DFT results

a lone Sn ad-atom directly on TaC(100), with no layer in between was studied in RPBE (remark: the same calculation in r2SCAN+rVV10 missed its lab check on barriers), where its Ea for hopping along the fast-diffusion direction equals 0.517 eV.